Calculated properties

Calculations on the etch step (*Ge)2SiF2 → the surface without it + SiF2(g) (SiF2 leaving; once the site has reacted with 1 F2; Ge in place of three of the site's Si neighbours) on Si(100)-(2×1):F with one F on each dimer atom (1.18 nm² cell) with r2SCAN+rVV10 yield a zero-point correction to the reaction energy (to the separated products) of -0.10 eV.